First-principles data

Within r2SCAN meta-GGA, In₃AlAs₃P (#123) is found to have a calculated band gap of 0.0 eV.
An atomically thin sheet of BaBi₂O₄ (#12) (1 layer) was studied in rVV10, where its cleavage energy equals 0.5 J/m2.
MgV3O4F4 (Pm) was studied in DFT (PBEsol), where its largest spin moment on one atom equals 1.707 μB.
Within HSE06 hybrid DFT, the (1 1 0) facet of WIr (#123) (9.7 Å film) is found to have a calculated band gap of 0.0 eV.
The (1 1 0) facet of Sc₂AgGa (#123) (7.0 Å film) was studied in DFT-LDA, where its work function equals 3.9 eV.
A neutral Ag interstitial in Sr3NiAg (P-1) (30-atom cell, from the pure elements) was studied in vdW-DF2 (remark: doubtful: it includes the strain energy of another functional's geometry), where its formation energy equals -0.4 eV.
Within r2SCAN meta-GGA, In₂Ga₂AsSb₃ (#38) is found to have a lattice constant a of 4.394 Å, a lattice constant b of 8.822 Å and a lattice constant c of 12.52 Å.
The neutral point defect v_{Rb} in RbKPtTe₂ (#44) (40-atom cell) was studied in DFT (PBEsol) (remark: doubtful), where its net spin moment of the cell equals 0.252 μB and its largest spin moment on one atom equals 0.024 μB.
Within GAM, the (100) surface of ZrIrP (Pnma) (6.5 Å film) (remark: doubtful: it includes the strain energy of another functional's geometry) is found to have a surface energy of 2.4 J/m2.
The (0001) facet of Cs₂ThI₆ (#164) (6.8 Å film) was studied in HSE06 hybrid DFT, where its electron affinity equals 2.4 eV.
A sheet of Li2ReBr6 (P-31m) (1 layer) was studied in r2SCAN meta-GGA (remark: not the ground state), where its magnetic moment equals 0.3 μB/atom.
Within r2SCAN meta-GGA, the (1 1 0) facet of NbMoPd₄ (#47) (9.0 Å film) is found to have a calculated band gap of 0.0 eV.
Within DFT-LDA, the point defect Pb_{Sn} in Ag₂CdSnS₄ (#121) (1 in 4) is found to have a calculated gap between filled and empty levels of 0.000 eV.
Within r²SCAN+rVV10, the point defect Ag_{Cr} in L12 CrPt₃ (#221) (1 in 8) (remark: doubtful) is found to have a net spin moment of the cell of 20.17 μB.
Within r²SCAN+D3(BJ), the (1 1 0) facet of Ag₇Al₃ (#25) (7.1 Å film) (remark: doubtful) is found to have a density of states within about 0.2 eV of the Fermi level of 0.417 states/eV per atom.
Within optB88-vdW, the (1 0 0) facet of CaY₂As₂ (#127) (3.9 Å film) (remark: doubtful: it includes the strain energy of another functional's geometry) is found to have a surface energy of 1.6 J/m2.
The (1 0 0) facet of CaBi₂F₈ (#139) (8.4 Å film) was studied in DFT (PBEsol), where its surface energy equals 0.4 J/m2.
Within HSE06 hybrid DFT, the point defect Sn_{Ga} in La₂Ni₃Ga₂ (#11) (1 in 8) is found to have a density of states within about 0.4 eV of the Fermi level of 0.491 states/eV per atom.
The point defect Ge_{B} in BaB₂VO₆ (#148) (1 in 8) was studied in r2SCAN meta-GGA, where its net spin moment of the cell equals 5 μB.
Within r2SCAN meta-GGA, the (1 1 0) facet of MoFe₄ (#87) (18.0 Å film) (remark: doubtful: it includes the strain energy of another functional's geometry) is found to have a surface energy of 2.8 J/m2.
Within rVV10, Re substituting for Ti in 1T-TiS2 (P-3m1) (1 in 9) is found to have a density of states within about 0.4 eV of the Fermi level of 0.389 states/eV per atom.
The (1 0 0) facet of Cs₂OsCl₅Br (#107) (10.9 Å film) was studied in HSE06 hybrid DFT, where its magnetic moment equals 0.2 μB/atom.
Within HSE06 hybrid DFT, the point defect Ru_{Ta} (13-fold site) in Ta₂Se (#129) (1 in 16) is found to have a density of states within about 0.4 eV of the Fermi level of 0.441 states/eV per atom.
Within r2SCAN meta-GGA, the point defect Au_{Zr} (8-fold site) in Mn5Si3-type Zr₅Si₃ (1 in 20) is found to have a lattice constant a of 7.978 Å, a lattice constant c of 5.568 Å, a mean distance from the doped site to its 8 nearest neighbours of 2.850 Å and a change in volume per atom of -0.541 %.
Within DFT (PBEsol), ZnV₂O₆ (#5) is found to have a median energy of the optical transitions of 5.401 eV.
Within r2SCAN meta-GGA, the (10-10) surface of TiMn2O6 (P-31m) (8.3 Å film) (remark: not the ground state) is found to have a magnetic moment of 0.7 μB/atom.
Within DFT (PBEsol), the (1 0 1) facet of Sc₅RhGa₄ (#123) (12.9 Å film) is found to have a work function of 3.5 eV.
A neutral Ge vacancy in BaAg2GeS4 (I222) (32-atom cell) was studied in r²SCANh, where its calculated gap between filled and empty levels equals 0.000 eV.
Within r²SCAN-L, Ta substituting for Zr (15-fold site) in MgZr3N (Cmcm) (1 in 18) (remark: doubtful: it includes the strain energy of another functional's geometry) is found to have a substitution energy of 0.9 eV.
The (11-20) facet of Cd₂Zn₃S₂Se₃ (#160) (6.0 Å film) was studied in BEEF-vdW (remark: doubtful: it includes the strain energy of another functional's geometry), where its surface energy equals 0.4 J/m2.
A neutral Ba vacancy (site 2 of 2) in Ba3Fe2SnO9 (P4/mmm) (30-atom cell) was studied in r2SCAN meta-GGA, where its mean outward shift of the defect site's first shell of neighbours equals 0.014 Å and its largest shift of a host atom equals 0.116 Å.
Within r2SCAN meta-GGA, V2MoNi (P4/mmm) is found to have a density of states within about 0.4 eV of the Fermi level of 1.169 states/eV per atom.